DFT results

| Crystal | Case | Functional | Remark | log10 of the site-normalised net rate (s⁻¹) at 150 °C, parallel reactions not considered | log10 of the site-normalised net rate (s⁻¹) at 250 °C, parallel reactions not considered | log10 of the site-normalised net rate (s⁻¹) at 350 °C, parallel reactions not considered | log10 of the site-normalised net rate (s⁻¹) at 450 °C, parallel reactions not considered |
|---|---|---|---|---|---|---|---|
| 4H-SiC(0001), with one OH on each top Si atom | reaction O-H* + SiMe3(NMe2) → O-SiMe3* + HNMe2 (SiMe3(NMe2) = (dimethylamino)trimethylsilane), 0.98 nm² cell, gas at 10 Pa | transition-state theory on rev-vdW-DF2//r2SCAN+rVV10 | this method missed its lab check on sticking probabilities; a higher saddle may lie on the way; on the hexagonally stacked one of this polytype's two terraces | -20.0 | -17.2 | -15.2 | -13.8 |